At the rev-vdW-DF2 level, the reaction Al(N(CH3)2)* + H* → Al* + HN(CH3)2* on Al/Cu-terminated η2-CuAl(001) (axes b < c < a) (remark: the saddle is only one stage's, and another may be higher; a lower path, on which other bonds change too, may exist; DFT didn't follow the whole path) shows a d_TS(Al-N), breaking bond of 1.92 Å, a N-H separation at the saddle point for the nascent bond of 1.45 Å, a magnitude of the imaginary frequency at the transition state in the rigid-slab approximation of 1258 cm^-1 and an E_ZPE(TS) − E_ZPE(IS) of -0.05 eV.